Calculated properties

formula  space group  case  method  shortest K–neighbor distance in the first coordination shell [Å]
orthorhombic potassium metaniobate  Amm2  [100], [010] shear strain component = +1.5%  PBEsol  2.738